Computed values

With r²SCAN, we obtain for GaReO5 in P212121 a computed E_g^dir of 3.57 eV.
With r2SCAN+rVV10, we obtain for Ga(NH₃)(NH₂)F₂ in Pc, #7 a net magnetization of 0.00 μB per atom.
With r²SCAN, we obtain for Li₂Ba₃B₁₂Se₃ in P4̄m2, #115 a D_calc of 4.35 g/cm^3, an energy above the convex hull of competing phases of 55 meV per atom and an E_coh per atom of 5.37 eV/atom.
Calculations on Tm₂O₂(CN₂) in P3̄m1, #164 with r2SCAN+rVV10 yield a heat of formation of -2.51 eV/atom.